| Crystal | Space group | Case | Functional | Density of states within about 0.4 eV of the Fermi energy [states/eV per atom] |
|---|---|---|---|---|
| hexagonal ordered Ta0.5Nb0.5Co3 | P-6m2, hexagonal | neutral O_i center, supercell size: 24 atoms | optB88-vdW+U | 0.774 |